Simulation summary

## Co1 Hf5 Sn3 in P6₃/mcm
GGA-PBEsol results
volume per atom: 19.9 Å³/atom

## Mn3Fe2Ni in Pmm2
GGA-PBEsol results
remark: doubtful
average DOS within approximately ±0.2 eV of the Fermi level: 1.088 states/eV per atom
near-E_F spin polarization: 22.59 %
largest local spin magnetic moment μ_spin: 1.746 μB

## Ge1 Mg2 O6 Zr1 in Pmm2
PBE0 results
calculated minimum direct energy gap: 5.054 eV

## C1 Ta2 in R3̄m
GGA-PBE results
remark: without LO-TO splitting
top zone-centre optical mode: 668 cm^-1

## ordered W₀.₅Mo₀.₅SSe in Cm
LDA results
volume per atom: 18.5 Å³/atom

## ordered FeSn₀.₂₅Ge₁.₇₅ in Amm2
GGA-PBEsol results
average DOS within approximately ±0.4 eV of the Fermi level: 0.552 states/eV per atom
near-E_F spin polarization: -29.16 %
largest local spin magnetic moment μ_spin: 1.231 μB

## Al3 N6 Sc2 Y1 in C2/m, under biaxial strain of +2% in the (001) plane
LDA results
effective mass of electrons: 0.36 m0

## C2 Nb1 Ti1 in P6₃mc
LDA results
volume per atom: 12.2 Å³/atom

## ordered Hg₀.₅Zn₀.₅Se₀.₅Te₀.₅ in P3m1, at the lattice parameters of CdZnSeTe
WC results
remark: without LO-TO splitting
top zone-centre optical mode: 220 cm^-1

## Ge1 O4 V2 in I2₁2₁2₁
PBE+U results
E_form: -2.17 eV/atom

## As1 Ba2 Bi1 Zn1 in Ima2
GGA-PBE results
volume per atom: 34.9 Å³/atom

## ordered Si₀.₇₅Ge₀.₂₅O₂ in R3̄, under biaxial strain of +3% in the (0001) plane
rev-vdW-DF2 results
harmonic mean of the directional hole effective masses: 1.277 m0